Simulation summary

With optB88-vdW, we obtain for Ta(Mg) in akimotoite (magnesium metasilicate) (substituted fraction x = 1/8) a net spin moment of the cell of 3.001 μB and a largest spin moment on one atom of 1.915 μB.
With DFT-HSE06, we obtain for the (10-10) surface of PdAu3 (P63/mmc) (9.8 Å film) (remark: doubtful: it includes the strain energy of another functional's geometry) a surface energy of 0.97 J/m².
Calculations on monoclinic KRhS₂ (C2/m, monoclinic) with DFT-PBEsol yield a bulk modulus of 72 GPa.
With DFT-PBEsol, we obtain for the (001) surface of Zr2CuSi4 (Cmcm) (7.3 Å film) a surface energy of 1.98 J/m².